Calculated properties

| formula | symmetry | system | theory | result |
|---|---|---|---|---|
| tetragonal GaTiPt2 | I4/mmm | - | r2SCAN | formation energy -0.86 eV per atom |
| tetragonal K2CsSbS4 | I-42m | 121Sb Mössbauer spectrum | r²SCAN+rVV10 | isomer shift against InSb (Sb) 2.96 mm/s; quadrupole coupling (Sb) -0.79 mm/s; field gradient Vzz (Sb) 1.81 ×10²¹ V/m²; field gradient's asymmetry (Sb) 0.00 |
| triclinic C38H28N2O8 | P-1 | - | r²SCAN+rVV10 | nearest neighbours (H–O) 1.02 Å; nearest neighbours (C–H) 1.08 Å; nearest neighbours (C–O) 1.22 Å; nearest neighbours (C–N) 1.34 Å; nearest neighbours (C–C) 1.38 Å |
| trigonal AlMgNaCl6 | P-31c | - | r2SCAN | formation energy -1.99 eV per atom |
| triclinic C14H13NO6 | P-1 | - | r²SCAN+rVV10 | calculated band gap 1.66 eV |
| triclinic C9H6N2S | P-1 | - | r²SCAN+rVV10 | formation energy 0.14 eV per atom |
| monoclinic Cu3Pd2Sc4 | C2/m | - | r2SCAN | volume 16.8 Å³ per atom |
| tetragonal PtIr3Sr2Sb4 | P-4m2 | - | r2SCAN | states at the Fermi level per eV per atom of its element (Sr 4d) 0.34; states at the Fermi level per eV per atom of its element (Ir 5d) 0.57; states at the Fermi level per eV per atom of its element (Pt 5d) 0.39; states at the Fermi level per eV per atom of its element (Sb 5s) 0.028; states at the Fermi level per eV per atom of its element (Sb 5p) 0.34 |
| tetragonal In8CoMg2 | P4/mmm | - | r2SCAN | nearest neighbours (Co–In) 2.69 Å; nearest neighbours (In–In) 2.99 Å; nearest neighbours (Mg–In) 3.16 Å |
| tetragonal GaTaMn2 | P4/mmm | - | r2SCAN | quadrupole coupling size (Ta) 1015 MHz; highest NQR line (Ta) 217 MHz; field gradient Vzz (Ga) -6.94 ×10²¹ V/m²; field gradient's asymmetry (Ga) 0.00; quadrupole coupling size (Ga) 28.7 MHz; highest NQR line (Ga) 14.3 MHz |
| Mg8Ir | I4/mmm | - | r2SCAN | colour CIELAB (L*) 87; colour CIELAB (a*) -1; colour CIELAB (b*) -1; colour CIELAB (C*) 1 |
| monoclinic HfFeSr2O6 | C2/m | - | r²SCAN+U | formation energy -2.94 eV per atom |
| triclinic C14H9Cl2N | P-1 | - | r²SCAN+rVV10 | electron effective mass 12.00 electron masses |
| monoclinic CrRbP2Se4S3 | C2 | - | r²SCAN+rVV10 | mean spins with what they induce (Cr) 3 μB |
| tetragonal ordered Ni3Sn0.5Si0.5 | P4/mmm | - | r2SCAN | field gradient Vzz (Sn) 3.54 ×10²¹ V/m²; field gradient's asymmetry (Sn) 0.00; field gradient Vzz (Si) -0.62 ×10²¹ V/m²; field gradient's asymmetry (Si) 0.00 |
| Y3Bi2Se | Immm | - | r²SCAN+rVV10 | band centre from the Fermi level (filled shells, Se 4p) -4.90 eV |